## LaAlSc2O6 in P4/mmm
DFT-r2SCAN results
formation energy: -2.72 eV per atom

## Sc₂In₂AlN₅ in #160
MACE-MPA-0 (machine-learned potential) results
formation energy: -0.86 eV per atom